Simulation summary

- Na2GeTeS4 in I-4: DFT (r2SCAN) average atomic basin volume of sodium from Bader analysis 9.7 Å^3, average atomic basin volume of germanium from Bader analysis 12.9 Å^3, average atomic basin volume of tellurium from Bader analysis 32.0 Å^3, average atomic basin volume of sulfur from Bader analysis 30.8 Å^3
- In2CaS4 in Cccm: DFT (r2SCAN) electron DOS effective mass 0.69 m_e, effective density of states for electrons at T = 300 K 1.4e+19 per cm³, energy offset of the second conduction band from the first 0.75 eV, effective mass (holes) 0.88 m_e, DOS effective mass m*_DOS (holes) 1.7 m_e, hole effective density of states (Nv) at 300 K 5.5e+19 per cm³
- GaMnNa2S4 in I-4: DFT (r2SCAN) electron DOS effective mass 13 m_e, effective density of states for electrons at T = 300 K 1.2e+21 per cm³, energy of the next same-spin conduction band above the lowest conduction band 1.12 eV, effective mass (holes) 2.0 m_e, DOS effective mass m*_DOS (holes) 2.3 m_e, hole effective density of states (Nv) at 300 K 8.6e+19 per cm³
- Bi2NiRhO8 in P2/m: r2SCAN+U average volume per atom 12.1 Å3/atom
- NASICON-type Na3Fe2P3O12 in C2/c: r2SCAN+U VB1–VB2 splitting in the spin channel of the VBM 0.03 eV
- RbCuHfTeS2 in Cmcm: r2SCAN+rVV10 absolute value of the nuclear quadrupole coupling constant of copper 9.55 MHz, Cu NQR frequency ν_NQR (highest line) 4.80 MHz, electric field gradient Vzz at Hf 13.3 ×10²¹ V/m², quadrupole asymmetry parameter for hafnium 0.45, absolute value of the nuclear quadrupole coupling constant of hafnium 1083 MHz, Hf NQR frequency ν_NQR (highest line) 227 MHz
- GaZn3Cu in Cmcm: DFT (r2SCAN) bulk elastic modulus 92 GPa
- Cu2La2AsO2Te in P4mm: DFT (r2SCAN) rigidity modulus 38.6 GPa, modulus of elasticity 98.9 GPa, negative ratio of transverse to axial strain 0.28, theoretical density 6.83 g/cm3, B 73.1 GPa, universal anisotropy index A^U 0.35
- Cm(OH)2F in P21/m: DFT (r2SCAN) net magnetisation 0.00 μB per formula unit
- Hg2K in Imma: DFT (r2SCAN) Hg 5d partial density of states at the Fermi level per eV per Hg atom 0.005
- HfGaTe in P4/nmm: DFT (r2SCAN) DOS at EF with SOC 0.42 per eV per atom
- KHSi2O5 in Pnma: DFT (r2SCAN) bulk elastic modulus 38 GPa
- IrMgLiO4 in Imma: DFT (r2SCAN) B/G ratio 1.82, longitudinal wave velocity 5.39 km s⁻¹, S-wave velocity VS 3.04 km s⁻¹, average acoustic velocity 3.38 km s⁻¹, TD 453 K, κph,min 1.3 W m⁻¹ K⁻¹
- Rh2Zr in Pnma: DFT (r2SCAN) (remark: metallic, and in good metals electrons carry most of the heat) B/G ratio 3.52, longitudinal wave velocity 5.23 km s⁻¹, S-wave velocity VS 2.37 km s⁻¹, average acoustic velocity 2.68 km s⁻¹, TD 316 K, κph,min 0.87 W m⁻¹ K⁻¹
- LaSi2 in P6/mmm: DFT (r2SCAN) average Bader charge of La 1.41 e, average Bader charge of Si -0.71 e
- Ba2CuGe3 in Fmmm: DFT (r2SCAN) stiffness coefficient c44 32.4 GPa, stiffness coefficient c55 45.2 GPa, stiffness coefficient c66 32.7 GPa
- Sn4InCu3La2 in P-4m2: DFT (r2SCAN) average atomic basin volume of lanthanum from Bader analysis 24.2 Å^3, average atomic basin volume of copper from Bader analysis 17.3 Å^3, average atomic basin volume of indium from Bader analysis 23.1 Å^3, average atomic basin volume of tin from Bader analysis 26.4 Å^3
- Pd2YBa3O9 in P-3m1: DFT (r2SCAN) Pd atomic magnetic moment μ(Pd) 0.16 μB
- IrV2C in R-3m: DFT (r2SCAN) interband ε2 at 0.5 eV 70, interband ε2 at 0.75 eV 65, interband ε2 at 1 eV 38, interband ε2 at 1.25 eV 34, interband ε2 at 1.5 eV 39, interband ε2 at 2 eV 31
- La2SeSF2 in P4mm: hybrid DFT (HSE06) theoretical band gap Eg 2.18 eV
- UBaRbI6 in P-31c: r2SCAN+U E_form -1.64 eV/atom
- ScRh3C in Pm-3m: DFT (r2SCAN) E_form -0.55 eV/atom
- CsTlMgBr4 in P21/m: r2SCAN+rVV10 hull distance 49 meV per atom, cohesive energy of the solid 3.14 eV/atom, theoretical density 4.61 g/cm3, formation energy E_f calculated with spin–orbit coupling (SOC) -1.558 eV/atom
- PuAgCl6 in R-3: r2SCAN+U per-atom electron population of the occupied Ag(4d) states 9.8, normalized first moment of the occupied Ag 4d projected density of states about the VBM -1.99 eV, per-atom electron population of the occupied Pu(6d) states 2.4, per-atom electron population of the occupied Pu(5f) states 4.8, normalized first moment of the occupied Pu 5f projected density of states about the VBM -2.13 eV, per-atom electron population of the occupied Cl(3p) states 5.3
- In7Au4Mg3 in C2/m: DFT (r2SCAN) real part ε1 of the complex permittivity for 633 nm light -27, imaginary part of the dielectric function at 633 nm 23
- Ni4GeVO8 in I-4m2: r2SCAN+U average Bader charge of Ni 1.35 e, average Bader charge of Ge 2.42 e, average Bader charge of V 2.13 e, average Bader charge of O -1.24 e
- Ag2RbPSe4 in I-42m: r2SCAN+rVV10 per-atom electron population of the occupied Rb(4p) states 6.0, normalized first moment of the occupied Rb 4p projected density of states about the VBM -11.01 eV, per-atom electron population of the occupied Ag(4d) states 9.9, normalized first moment of the occupied Ag 4d projected density of states about the VBM -3.90 eV, per-atom electron population of the occupied P(3p) states 2.9, per-atom electron population of the occupied Se(4p) states 4.7
- Hf2NaK3Se6 in C2/m: r2SCAN+rVV10 E_form -1.58 eV/atom
- Ni2SrSi2N in I4/mmm: DFT (r2SCAN) average Bader charge of Sr 1.45 e, average Bader charge of Ni -0.51 e, average Bader charge of Si 0.94 e, average Bader charge of N -2.30 e
- SnLiSbCl6 in P312: r2SCAN+rVV10 electron effective mass 0.76 m_e
- Sc2Ba2O5 in Pbam: r2SCAN shifted to the HSE06 gap refractive index for 589 nm light polarised parallel to the a-axis 2.00, refractive index for 589 nm light polarised parallel to the b-axis 2.02, refractive index along the c axis at 589 nm 2.01
- MgCa3Br6Cl2 in C2/m: r2SCAN+rVV10 average atomic basin volume of calcium from Bader analysis 13.5 Å^3, average atomic basin volume of magnesium from Bader analysis 6.0 Å^3, average atomic basin volume of bromine from Bader analysis 39.0 Å^3, average atomic basin volume of chlorine from Bader analysis 34.7 Å^3